compound; space group; system; functional; result
NaGaTe2; #140; on the lattice of NaInTe2; PET-OMAD-S+D3(BJ) (machine-learned potential); "elastic constant C44 9.06 GPa; VRH Poisson's ratio 0.283"
C3Si2; R3m; -1% biaxial strain in the (11-20) plane; LDA; "elastic strain energy 3.548 meV/atom; avg. in-plane stress (+ = tension) -6.137 GPa"
LaBr2; -; isolated sheet, +2% biaxial strain in its plane; PBE; "DOS within ~0.2 eV of E_F 1.566 states/eV per atom; elastic strain energy 4.615 meV/atom; avg. in-plane σ_2D (tension > 0) 0.703 N/m"
Zr2CN; #123; -1.2% biaxial strain in the (001) plane; PBE; strain along the (001) plane normal 0.534 %